Simulation summary

| Formula | Space group | Case | Method | Computed smallest direct gap [eV] |
|---|---|---|---|---|
| CdZnSn2O6 | R3 | -1.6% biaxial strain in the (0001) plane | LDA | 1.173 |